compound & symmetry & case & experiment & method & remark & net magnetic moment [μB per atom] \\
\hline
L12 Ni$_3$Mn & Pm$\bar{3}$m & -2% strain applied along the [110] axis & unstrained Ni0.75Mn0.25 (Pm-3m): saturation moment per atom = 1.02 μB (atomically ordered) & TPSS & - & 1.26 \\
AlRh$_2$Mo & I4/mmm & - & - & DFT (LDA) & - & 0.00 \\
GaNiF$_6$ & R$\bar{3}$ & - & - & PBEsol+U & - & 0.38 \\
PdPt$_2$Fe$_3$ & P4/mmm & - & - & PBEsol+SOC & - & 1.65 \\
ZrTiRu2N4 & Pmmm & - & - & HSEsol & - & 0.06 \\
Gd$_5$AsSb$_4$ & I4/mmm & in the Y$_5$AsSb$_4$ lattice & - & DFT-r2SCAN & - & 3.50 \\
NiPtCo$_2$Cu$_2$ & P4/mmm & (001) biaxial strain, ε = -1% & - & r²SCAN+SOC & - & 0.73 \\
RhCoO$_4$ & P2/m & - & - & vdW-DF2 & - & 0.13 \\
Mn$_2$F$_3$I & Cm & - & - & PBEsol+SOC & not the ground state & 1.67 \\
Ni$_7$Fe & Fm$\bar{3}$m & - & - & PBEsol+SOC & - & 0.89 \\
rhombohedral FeLaO$_3$ & R$\bar{3}$c & -3% uniaxial deformation along [0001], cell otherwise fixed & unstrained FeLaO3 (orthorhombic perovskite, Pnma): saturation moment per atom = 0.0088 μB (single crystal, in a saturating field, weak ferromagnetic moment of canted antiferromagnet, bulk) & DFT (LDA) & - & 0.75 \\
Mn$_3$Si & Pm$\bar{3}$m & in the Mn$_3$Ge lattice & - & DFT-PBEsol & - & 1.24 \\
V$_2$ZrS$_4$Se$_2$ & P$\bar{3}$m1 & (0001) biaxial strain, ε$_∥$ = -2.25%, ε$_⊥$ = 0 & - & rVV10+SOC & - & 0.22 \\
TiCu3 & Pm-3m & - & - & r²SCAN+rVV10 & - & 0.39 \\
Zn$_2$BeMnO$_4$ & I$\bar{4}$2m & -0.8% strain applied along the [110] axis & - & DFT-HSE06 & - & 0.62 \\
Mn$_5$Si & Cmmm & at 8 GPa & - & AM05 & - & 0.49 \\